Calculated properties

| formula | case | theory | remark | defect level (0/-1) above E_V of 4H-SiC [eV] |
|---|---|---|---|---|
| C on Si's site near the interface of SiO2 on 4H-SiC(11-20) | 0.9 Å into the 4H-SiC from interface 1, at a site bonded to 3 C + 1 O | DFT (r2SCAN) | one site in one model; the same calculation in HSE06 missed its lab check | 2.48 |